First-principles data

When cubic BN (F-43m) with Be on 6.25% of the B sites (5.3×10²¹ cm⁻³) (periodic array of neutral dopants, at the undoped r2SCAN lattice) is calculated with r2SCAN (remark: not checked against measurements), the spin–orbit coupling (SOC) contribution to the depth of EF below the valence band top for the pure host with rigid bands at the same hole density is 0.007 eV.
When SiGe (F-43m) with Be on 3.12% of the Si sites (7.3×10²⁰ cm⁻³) (ordered alloy, periodic array of neutral dopants, at the undoped r2SCAN lattice) is calculated with r2SCAN (remark: not checked against measurements), the spin–orbit coupling (SOC) contribution to the depth of EF below the valence band top for the pure host with rigid bands at the same hole density is 0.056 eV.
When 2H-MoSe2 (P63/mmc) substitutionally doped with chlorine to 5.0×10²⁰ cm⁻³ (1.56% of the selenium sites) (bulk layered crystal, periodic neutral dopants, undoped r2SCAN+rVV10 lattice, site symmetry 3m) is calculated with r2SCAN on r2SCAN+rVV10 geometries (remark: not checked against measurements; another form is close in energy, and other methods may prefer it), the spin-orbit correction to the Fermi energy measured from the conduction band minimum of the undoped host with rigid bands at the same electron density is 0.000 eV.
We ran r2SCAN on BAs (F-43m) with Te on 3.12% of the As sites (1.1×10²¹ cm⁻³) (periodic array of neutral dopants, at the undoped r2SCAN lattice) (remark: not checked against measurements) and found that its spin-orbit correction to the Fermi energy measured from the conduction band minimum of the undoped host with rigid bands at the same electron density is 0.000 eV.